Simulation summary

Negative charge carriers (e⁻) in In₂SnTe₄ [I4̄, #82] was studied in HSE06 + spin-orbit coupling, where its thermopower S with 1e+18 carriers/cm³ at 300 K equals -356 μV/K, its thermopower S with 1e+19 carriers/cm³ at 300 K equals -168 μV/K and its thermopower S with 1e+20 carriers/cm³ at 300 K equals -47 μV/K.